First-principles data

Na₂HF (No. 123) by PW91 -> elastic Debye temperature 478.4 K
InGa2Al3N6 (P1), neutral N vacancy (site 1 of 6), 24-atom cell, from the pure elements by LDA (remark: doubtful: it includes the strain energy of another functional's geometry) -> defect formation energy 4.5 eV
MnP (manganese phosphide), (001)-cut slab, approx. thickness 9 Å, B instead of the outermost P by PBEsol (remark: doubtful: the cells may be in different spin or electronic states, so their differences needn't come from the stated change) -> work function 5.0 eV
ordered W₀.₅Mo₀.₅ (No. 65), (010) face, 4.5 Å thin film by r²SCAN -> work function 4.5 eV
defect chalcopyrite CdIn₂Te₄, neutral antisite indium on the cadmium sublattice (InCd), supercell size: 35 atoms, reference: pure elements by PET-OMat-S+D3(BJ) (machine-learned potential) -> defect formation energy 0.2 eV
coesite (SiO₂) (No. 15), tin at the silicon position (SnSi) (site 2 of 2), substituted fraction x = 1/8 by PBE -> lattice constant a 7.477 Å, lattice constant b 12.87 Å, lattice constant c 7.401 Å, mean distance from the doped site to its 4 nearest neighbours 1.939 Å, change in volume per atom 6.705 %
wurtzite BN, (10-10) face, 4.4 Å thin film by r²SCAN -> electron affinity 0.9 eV [observed: BN (cubic, F-43m): electron affinity -0.3 eV]
ordered Cd₀.₇₅Zn₀.₂₅S (No. 38) by Stillinger-Weber (force field) -> volume 24 Å³ per atom